Calculated properties

| crystal | space group | system | theory | shortest Na–P separation, defect charge +1 [Å] | displacement of Na from the lattice site in charge state +1 [Å] | shortest Na–P separation, defect charge 0 [Å] | displacement of Na from the lattice site in charge state 0 [Å] | shortest Na–P separation, defect charge -1 [Å] | displacement of Na from the lattice site in charge state -1 [Å] |
|---|---|---|---|---|---|---|---|---|---|
| InAlP2 | P-4m2, tetragonal | Na_In | DD-RSH-CAM | 2.70 | 0.62 | 2.65 | 0.23 | 2.61 | 0.05 |